Calculated properties

1. Dy2MgTiO6 in P21/c: r²SCAN0 (remark: 4f levels left out) calculated smallest valence-to-conduction band separation at the same k-point 6.34 eV
2. ordered In0.5Ga0.5O in R-3m: HSE06 hybrid DFT volume per atom 13 A^3/atom
3. Co in Fm-3m, (111) surface, no spin: r²SCAN+rVV10 work function Φ 5.3 eV [measured: Co (fcc, Fm-3m): work function = 5 eV]
4. TlIn2GaTe4 in I222: HSE06 hybrid DFT calculated smallest valence-to-conduction band separation at the same k-point 0.70 eV, calculated SOC-corrected band gap 0.57 eV, theoretical density 6.48 g/cm^3, decomposition energy (negative if stable) 50 meV atom⁻¹